DFT results

zircon-type hafnium silicate, (001)-plane biaxial strain: +3%, cell clamped out of plane by r²SCAN -> mean nearest-neighbour distance 1.734 Å, minimum first-shell coordination distance d_min of Hf 2.198 Å, distance from hafnium to the furthest atom in its first coordination sphere 2.262 Å